Crystal & Space group & Case & Method & Remark & Result \\
\hline
hexagonal antiperovskite Ba$_3$SbN(10$\bar{1}$1) surface & P6$_3$/mmc, No. 194 & - & r²SCAN & may be polar & specific surface energy 0.5 J/m2 \\
BaSrCuGaO3Se & P4/nmm & - & r2SCAN+rVV10 & - & calculated density 6.37 g/cm^3; decomposition energy ΔE$_d$ (compound minus competing phases) 10 meV atom⁻¹; cohesive energy 5.02 eV per atom \\
Ni6Mo2Sb2O17 & R32 & - & r2SCAN+U+rVV10 & - & calculated density 5.56 g/cm^3; decomposition energy ΔE$_d$ (compound minus competing phases) 86 meV atom⁻¹ \\
Al$_5$GeP$_4$(112) surface & I$\bar{4}$, No. 82 & - & GGA-PBEsol & - & specific surface energy 0.8 J/m2 \\
Li4Sr3Si2N6 & Cm & - & HSE & - & computed direct gap E$_g$^dir 3.64 eV; computed band gap with SOC 3.64 eV \\
TaBaSe$_3$ & P6$_3$/mmc, No. 194 & - & r²SCAN & - & computed E$_{gap}$ 0.0 eV \\
LaRu2Si & Pnma & - & r2SCAN+rVV10 & - & volume per atom 18 Å³/atom \\
Ir$_2$MgBa$_2$ & C2/m, No. 12 & - & r2SCAN+rVV10 & - & calculated density 8.47 g/cm^3; decomposition energy ΔE$_d$ (compound minus competing phases) 245 meV atom⁻¹; cohesive energy 4.33 eV per atom; DOS at the Fermi level 0.43 per eV per atom \\
GdAs31Te16Se32 & Cm & - & r2SCAN+rVV10 & - & heat of formation -0.1 eV per atom \\
Tl$_5$Pd$_{19}$(312) surface & Pmmm, No. 47 & - & r²SCAN & - & r2SCAN molecular adsorption energy of H$_2$O -0.38 eV \\
CuNi$_5$P$_4$(001) surface & I$\bar{4}$m2, No. 119 & slab: large & learned potential, on a structure that it relaxed and DFT didn't & - & E$_{ads}$(H) from an ML potential on its own relaxed geometry without DFT relaxation -0.47 eV; E$_{ads}$(S) from an ML potential on its own relaxed geometry without DFT relaxation -0.37 eV; hydrogen adsorption energy minus sulfur adsorption energy from a machine-learning force field (MLFF), on an MLFF-optimised structure not optimised by DFT -0.10 eV \\
In$_8$Cd$_3$HgSe$_{16}$ & P$\bar{4}$m2, No. 115 & - & r2SCAN+rVV10 & - & computed E$_{gap}$ 0.5 eV \\
ZrTiN2 & R-3m & (10-14) surface & r²SCAN & - & specific surface energy 1.5 J/m2 \\
Ga$_3$Pt$_4$Cs & P4/mmm, No. 123 & face: (0 0 1) & r2SCAN+rVV10 & - & ⟨γ⟩_Wulff 0.81 J/m2; fraction of the Wulff shape covered by the predominant {hkl} family 46 %; Wulff shape flatness 2.01; particle elongation (Gibbs–Wulff construction) 1; Wulff shape sphericity Ψ 0.86; ΔE$_f$ (5 nm particle) -0.323 eV per atom \\
Tl$_2$TbCa & P4/mmm, No. 123 & - & r²SCAN & 4f moments left out & net spin moment 0.0 μ_B/atom \\
AlGaTbNdO$_6$ & P2$_1$, No. 4 & - & HSE & - & static dielectric constant ε$_0$ 18 \\
PtMg$_2$Si(0001) surface & P6$_3$/mmc, No. 194 & - & r²SCAN & - & workfunction 2.1 eV \\
copper(II) metavanadate & C2/c, No. 15 & - & r2SCAN+U & - & calculated density 3.53 g/cm^3; decomposition energy ΔE$_d$ (compound minus competing phases) 55 meV atom⁻¹ \\
Ca36N11HTe18 & C2 & - & HSEsol & - & volume per atom 24 Å³/atom \\
AlInCu$_2$Se$_3$S & P1, No. 1 & - & r2SCAN+rVV10, with faces that a learned potential relaxed and DFT didn't & - & E$_{form}$ of a 5 nm particle from MLFF-relaxed slabs not re-relaxed in DFT -0.566 eV per atom \\
Mg20Sb13 & P-1 & - & r2SCAN+rVV10 & - & B$_0$ 31 GPa \\
Ti$_3$MnCu$_2$Se$_8$ & R$\bar{3}$m, No. 166 & - & r²SCAN & - & heat of formation -1.0 eV per atom \\
GaCo$_2$Ge$_2$(10$\bar{1}$0) surface & P$\bar{3}$m1, No. 164 & no spin & GGA-PBEsol & - & specific surface energy 1.4 J/m2 \\
BeMgH$_4$ & Pnma, No. 62 & - & r²SCAN & - & net spin moment 0.0 μ_B/atom \\